Task: estimate the r²SCAN result for the As_Si-Sc_Si complex in 4H-silicon carbide (P63mc).
Answer: lowest energy found relative to the nearest pair (charge 0, 4.36 Å apart) 0.06 eV

Task: estimate the r²SCAN result for the dilute limit of P doping in tungsten digermanide (Pnma) (remark: it replaces Ge).
Answer: heat of solution at saturation 0.43 eV and change of volume -3.1 Å³ per solute atom

Task: estimate the r²SCAN with HSE06 band edges result for H_i in calcium oxalate (Pmna).
Answer: transition level above valence band (+1/0) 3.14 eV, transition level below conduction band (+1/0) 1.79 eV, transition level above valence band (0/-1) 3.30 eV and transition level below conduction band (0/-1) 1.63 eV

Q: What does r²SCAN+rVV10 give for V_S× in molybdenum sulfide selenide (P-6m2) (S-rich)?
A: The unrelaxed formation energy is 3.49 eV and the change of net moment is 0.0 μB.